| Formula | Space group | System | Method | Remark | Result |
|---|---|---|---|---|---|
| ZnTe | - | aluminum–aluminum defect pair (AlZn–AlZn), most favourable atomic arrangement for each defect charge | HSE06 hybrid DFT | the pair may not be bound; not checked against measurements | (2+/0) defect level above the top of the valence band 1.75 eV; pressure coefficient of the energy separation from the VBM up to the (+2/0) level -24 meV/GPa; pressure coefficient of the depth of the (+2/0) charge transition level below the conduction band edge 134 meV/GPa |
| θ-Al2O3 | C2/m | magnesium substitutional on aluminum (MgAl), charge +1, spin 1, on the Al site with 6 O at a mean 1.93 Å, about Cs symmetry, nucleus: O with 2 Al at 1.83 to 1.97 Å and 1 Mg at 2.11 Å, with the most spin, mean of 2 alike | r2SCAN on HSE06 geometries | in a test radical the isotropic part was over 25% off the all-electron value | a_iso(¹⁷O) -38.1 MHz; anisotropic ¹⁷O hyperfine coupling constant b (A∥ = a + 2b) -47.6 MHz |
| initially bare amorphous InGaZnO4, then modified (O replaced by 2 Br: 0.9 per nm²) | - | recoil ejection of ZnBr from the surface, kick along the outward normal to the group ZnBr as a whole with ligands that it shared with its neighbours, which has 2 Zn-O, 1 Zn-Br and 1 Br-Zn bonds to the surface and whose Zn lies 1.53 Å below the highest atom, 1.16 nm² cell at 0 K | r2SCAN meta-GGA | a learned potential made the glass | mean Bader charge on the bonded Br neighbors before the kick -0.53 e; mean Bader charge on the bonded O neighbors before the kick -1.27 e; mean Bader charge on the bonded Zn neighbors before the kick 1.23 e |
| subsurface interstitial P under the Al/Ru-terminated RuAl(110) surface | - | 1.3 P atoms/nm², most stable site 2.15 to 4.3 Å deep | rev-vdW-DF2 | this method missed its lab check on pure metals; a host atom moved far off its site; metastable, as a structure with a displaced host atom lies lower | formation energy of absorbed P from gas-phase PH3 with 3/2 H2(g) as by-product (negative means exothermic) 1.44 eV; E − E(P on surface) 3.57 eV |
| hydroxylated β-Ga2O3(010), with 5.8 terminal OH and 5.8 bridging OH per nm² | - | reaction O-GaEt2* + N2O → O-GaEt(OEt)* + N2 (oxidant's insertion; following O-H* + GaEt3 → O-GaEt2* + C2H6; the grafted Ga is bonded to one O and one OH of the surface), 1.37 nm² cell | transition-state theory on HSE06-D3(BJ)//r2SCAN+rVV10 | not checked against measurements | log10 of the rate coefficient in s⁻¹ for crossing the barrier out of the adsorbed state at 300 °C -7.2; log10 of the rate coefficient in s⁻¹ for crossing the barrier out of the adsorbed state at 400 °C -4.2 |
| gas-phase dissociation SbMe2(NiPr2)⁺ → SbMe2⁺ + NiPr2 | - | - | ωB97M-V//ωB97X-D3(BJ) | not checked against measurements; the ion is at best metastable | dissociation energy D_0 2.66 eV |
| HfZrO4 | Pc | gallium–nitrogen defect pair (GaHf–NO), polar orthorhombic phase, alternating Hf/Zr (001) layers, charge state +3, S = 1/2, O site coordinated by 1 Hf and 2 Zr (average distance 2.11 Å), approximately C1 symmetry | PBEsol on HSE06 geometries | - | summed spin population Σρ(Ga) 0.03 electrons; summed spin population Σρ(Hf) 0.01 electrons; summed spin population Σρ(N) 0.48 electrons; summed spin population Σρ(O) 0.46 electrons; summed spin population Σρ(Zr) 0.03 electrons |
| 6-atom bismuth cluster on the bare (110) surface of rutile TiO2 | - | unreacted with the surface | HSE06+D3(BJ)//r2SCAN+rVV10 | the same calculation in r2SCAN+rVV10 missed its lab check; the program warned about an electronic state; depends on the slab's thickness; the flat form isn't level | ΔE(upright or heaped − flat-lying) -0.77 eV |
| normal-density amorphous SiO2 generated by bond switching | - | reaction Si-O + H2 → Si-H + H-O of one molecule with one Si-O bond, site selected as typical, Si–O distance 1.62 Å, first shell of 4 O for the attacked Si and 2 Si for the leaving O, Si–O–Si = 127° | r2SCAN+rVV10 | this method missed its lab check on reaction energies; the glass is a bond-switching model | ΔG of reaction at 25 °C, 1 bar per gas 2.25 eV; ΔG of reaction at 400 °C, 1 bar per gas 2.70 eV; ΔG of reaction at 900 °C, 1 bar per gas 3.31 eV |
| reaction MoCl5(g) + Si2Cl6(g) → Mo(SiCl3)Cl4(g) + SiCl4(g) | - | - | CCSD(T)//ωB97X-D3(BJ) | not checked against measurements; an atom bridges the metal and another atom in the product | heat of reaction ΔH at 298 K -46.9 kJ mol⁻¹ |
| TaN | P-62m | ε-phase structure | r2SCAN meta-GGA | - | net Bader charge of Ta on the site with 3 N nearest neighbors 1.28 e; net Bader charge of N on the site with 5 Ta nearest neighbors -1.69 e; net Bader charge of Ta on the site with 6 N nearest neighbors 1.89 e |
| Si-site Ru at the Σ11 symmetric tilt grain boundary with (113) boundary plane and [1-10] tilt axis in fluorite NiSi2 | - | 1 solute atom per 0.72 nm² | DFT (PBEsol) | not checked against measurements; the cut leaves faces that lie above the crystal's plain ones | effect of solute on work of separation, per solute atom, Rice-Wang (positive = cohesion-enhancing, negative = embrittling), without solute rearrangement to other surface sites 1.88 eV |
| gaseous SiMe2(OH) | - | name: hydroxodimethylsilicon | binary-encounter-Bethe (BEB) theory on G0W0 levels//ωB97X-D3(BJ) | not checked against measurements | electron-impact ionization rate constant (Maxwellian EEDF, T_e = 2 eV) 4.6e-16 m³/s; electron-impact ionization rate constant (Maxwellian EEDF, T_e = 3 eV) 2.9e-15 m³/s; electron-impact ionization rate constant (Maxwellian EEDF, T_e = 5 eV) 1.7e-14 m³/s; electron-impact ionization rate constant (Maxwellian EEDF, T_e = 10 eV) 8.4e-14 m³/s |
| reaction Cu(P(CH3)3)(acac)(g) + [AlCl3]2(g) + 2 H2(g) → CuAl(s) + Al(acac)Cl2(g) + P(CH3)3(g) + 4 HCl(g) | - | acac: acetylacetonate | ωB97M-V with measured sublimation enthalpies and rev-vdW-DF2's formation energy of the solid | this method missed its lab check | ΔH_298K for the reaction 2.43 eV |
| Ge-doped α-Ga2O3 (R-3c) with 6.25% of the Ga sites substituted (2.6×10²¹ cm⁻³) | - | periodically repeated neutral dopants, lattice constants fixed at the undoped r2SCAN values, no SOC | LAK on r2SCAN geometries | the same calculation in HSE06 missed its lab check | Drude effective mass of the dopant-free host with as many conduction electrons, modelled with rigid bands 0.533 m0; rigid-band unscreened plasma energy of the pristine host at equal electron density 2.59 eV |
| PtF6* ⟶ PtF5* + F* on a 17.7 nm⁻² Pt-precovered, Si-terminated PtSi(011) surface (b < a < c) | - | cell cross-section 1.58 nm^2 | optB88-vdW//rev-vdW-DF2 | the same calculation in rev-vdW-DF2 missed its lab check on clean surfaces' barriers | activation energy (E_a) relative to the adsorbed reactant state 0.80 eV; apparent activation barrier, referenced to the gas-phase reactant -3.24 eV; ΔE_TS relative to the clean surface (gas-phase reference for both) 3.37 eV |
| gaseous SF2Br | - | name: bromodifluorosulfur | G0W0@ωB97X-D3(BJ)//ωB97X-D3(BJ) | not checked against measurements | vertical ionization energy from occupied level 7 (counted from the HOMO, degenerate levels as one) 14.2 eV; vertical ionization energy from occupied level 8 (counted from the HOMO, degenerate levels as one) 14.8 eV; vertical ionization energy from occupied level 9 (counted from the HOMO, degenerate levels as one) 15.6 eV; vertical ionization energy from occupied level 10 (counted from the HOMO, degenerate levels as one) 15.9 eV; vertical ionization energy from occupied level 11 (counted from the HOMO, degenerate levels as one) 16.9 eV; vertical ionization energy from occupied level 12 (counted from the HOMO, degenerate levels as one) 18.5 eV |
| gas-phase protolysis Pt(CH3)2(cod) + CH3CH2OH → Pt(CH3CH2O)(CH3)(cod) + CH4 | - | cod: 1,5-cyclooctadiene | transition-state theory with Eckart tunneling on ωB97M-V//ωB97X-D3(BJ) | this method missed its lab check on rates | log10 of the ratio of reaction rate to collision rate at 100 °C in the high-pressure limit -23.0; log10 of the ratio of reaction rate to collision rate at 200 °C in the high-pressure limit -19.7; log10 of the ratio of reaction rate to collision rate at 300 °C in the high-pressure limit -17.4; log10 of the ratio of reaction rate to collision rate at 400 °C in the high-pressure limit -15.8 |
| amorphous In-Zn mixed oxide with a molar In-to-Zn ratio of 2:1 | - | O atom (bonded to 4 In; 3.68 Å from the defect) at an O vacancy with one H 4.4 Å away (charge -1; as H on metal; the missing O was bonded to 2 In and 2 Zn; the metals nearest to the vacant site are In at 1.8 Å, In at 2.0 Å, Zn at 2.2 Å, Zn at 3.2 Å and In at 3.5 Å) | LAK on r2SCAN geometries | such values missed their lab check; a learned potential made the glass; the structure isn't a minimum in HSE06; it may ionize in a larger cell; metals trap two of the electrons, and in HSE06 such forms are almost never as stable as charge +1 | ¹⁷O quadrupole coupling constant (C_Q) 1.77 MHz |
| interstitial chlorine in amorphous indium zinc oxide (In:Zn = 1:3) | - | mean value over the sites | HSE06 hybrid DFT | a learned potential made the glass; not checked against measurements; a lower hop is often missed; one hop doesn't show how mobile it is | lowest Cl hopping barrier, q = -1 1.29 eV |
| β-Si3N4 | - | iron substitutional on silicon (FeSi), most favourable atomic arrangement for each defect charge | r2SCAN meta-GGA | not checked against measurements | relaxation volume of the defect with charge -2, electron chemical potential at the VBM 10.2 Å³; charge-state -2 relaxation volume, Fermi level pinned to the conduction band edge 5.6 Å³ |
| surface-fluorinated monoclinic HfO2(001) bearing 7.6 bridging fluorine atoms per square nanometer | - | surface Hf atom (bonded to 4 O and 2 F, and to F of the adsorbate; 0.9 Å below the adsorbate-free surface's top heavy atom) beside intact adsorbed SiF4, adsorbate coverage of 0.95 per nm² | PBEsol ΔSCF on r2SCAN+rVV10 geometries | its lab check passed, but had no case like this; one of several forms of this termination; the surface is metastable, as it has a lower form; its calibration, in a metal, may not carry over; at best metastable, as a reacted form is lower; less sure for a transition metal in a compound | binding energy E_b of the hafnium 4f7/2 level with respect to the vacuum level of the surface without adsorbates (calibrated to one measured line) 22.54 eV |
| second transition state in the aqueous cleavage of the Si-O bond of Si(OH)3-OB(OH)3⁻ (a cluster model of borosilicate glass) by HF with HCl | - | 3 further explicit waters, etchant at 1 mol/L, its parts already together, associative path; at this point: H transfer | ωB97M-V/SMD//B3LYP-D4 | - | bond order (Wiberg) of the Si–O linkage to the departing fragment 0.71; IAO net charge q(Si) of the central atom 1.92 e; q_IAO(leaving O) -0.90 e |
| cubic Y2O3 | Ia-3 | Si on Y's site, on the Y site with 6 O neighbours at a mean 2.28 Å, net spin 0 μB at charge -1 and 1 μB at charge -2, in a metastable form at charge -2 | r2SCAN meta-GGA | it has rearranged away from the named sites; one charge would lose its carrier to a band; the host also self-traps holes; such values missed their lab check | 0 K emission peak width (FWHM) for capture of a VBM hole by the -2 charge state 0.53 eV |
| Ir(CH2CHCH2)3* → Ir(CH2CHCH2)2* + CH2CHCH2* on NH/Ir(211) (NH precoverage = 7.7 nm⁻²) | - | cell cross-section 1.82 nm^2 | RPBE//rev-vdW-DF2 | the reactant is unbound in this method, so this means little | activation energy (E_a) relative to the adsorbed reactant state 0.68 eV |
| Si2CN4 | Aea2 | zinc substitutional on carbon (ZnC) | HSE06 hybrid DFT | the carriers may be the host's own; a charge may not be stable; the host's gap may be too narrow | (2+/1+) defect level above the top of the valence band 0.46 eV; (2+/1+) defect level below the bottom of the conduction band 5.33 eV |
| single Br atom inserted into amorphous WSi2 | - | for 50% equilibrium filling of the most stable site under ideal Br2 gas, averaged over the simulated samples | PBEsol on rescaled r2SCAN geometries | not checked against measurements; the glass itself settled at a site, which makes this unsure; a site's energy may be too low, if the glass itself settled; a most stable site has a host atom moved to another place, and a lower one may have been missed; a learned potential made the glass | log10 of the gas pressure in bar at 25 °C 48.4; log10 of the gas pressure in bar at 100 °C 40.6; log10 of the gas pressure in bar at 400 °C 26.7 |
| transition state of the gas-phase oxygen transfer NbHCp2 + N2O → NbH(O)Cp2 + N2 | - | triplet PES | ωB97X-D3(BJ) | - | interatomic distance R(N-O) of the cleaving bond 1.56 Å; MBO(N–O) for the breaking bond 0.69; d(Nb–O) of the forming bond 2.07 Å; Mayer bond order of the developing niobium–oxygen bond 0.74 |
| H loss from adsorbed Ni(CH2CHCH2)2 to give Ni(CH2CHCH2)(CH2CHCH)* and H* on the Al/Ni termination of NiAl(110) after preadsorption of 2.1 CH2CHCH2/nm² | - | cell cross-section 0.94 nm^2 | harmonic transition-state theory on rev-vdW-DF2 | this method missed its lab check on clean surfaces' barriers; may be too fast, as any rise to the separated fragments isn't counted | log10 of the forward rate constant in s⁻¹ at 200 °C 7.5; log10 of the forward rate constant in s⁻¹ at 300 °C 8.7; log10 of the forward rate constant in s⁻¹ at 400 °C 9.6 |
| gaseous AsFCl | - | name: chlorofluoroarsenic | binary-encounter-Bethe (BEB) theory on G0W0 levels//ωB97X-D3(BJ) | not checked against measurements | total ionization cross section at an incident electron energy of 10 eV 0.0892 Å²; total ionization cross section at an incident electron energy of 12 eV 0.287 Å²; total ionization cross section at an incident electron energy of 15 eV 1.14 Å²; total ionization cross section at an incident electron energy of 20 eV 2.89 Å²; total ionization cross section at an incident electron energy of 30 eV 5.42 Å²; total ionization cross section at an incident electron energy of 50 eV 7.50 Å² |
| anatase TiO2 with 2 Sc for Ti and 1 O vacancy in 8 formula units | - | lowest arrangement found, stress-free, space group P1, the ideal anatase cell's axes a ≤ b | r2SCAN+rVV10 | this method missed its lab check; the anatase cell is probably only metastable; the anatase cell may be better seen as another phase, as it has trigonal-prismatic sites; the anatase cell is partly reconstructed | frequency of the soft mode polarized along b 154 cm⁻¹; polar soft-mode frequency ω_SM along c 428 cm⁻¹; soft-mode fraction of the ionic dielectric constant along a 0.21; ratio of the soft-mode dielectric strength to the ionic permittivity along c 0.15 |
| polar orthorhombic (Pca21) ZrO2 with uncompensated vacancies on 1.56% of the O sites | - | clamped to the polar phase's (111) plane at -2% biaxial strain, in its own lowest orientation, Zr32O63 cell | DFT-LDA | not checked against measurements | total energy difference with respect to the Pca2_1 ferroelectric film -0.1 meV per formula unit |